Computed values

Formula	System	Method	O-Si separation at the saddle point (bond formed in the reaction) [angstrom]	H-F separation at the saddle point (bond formed in the reaction) [angstrom]	r(H-O) at the TS, bond broken [angstrom]	r(F-Si) at the TS, bond broken [angstrom]	Lower bound for the TS imaginary mode (magnitude) [cm⁻¹]
α-cristobalite SiO2(101) slab with a surface concentration of 4.9 F atoms per nm²	ligand transfer F* + Hacac → acac* + HF, which hands acac to a top Si atom (originally bonded to 3 O and 1 F), A = 1.63 nm² per surface cell	r2SCAN+rVV10	1.66	1.10	1.24	2.15	179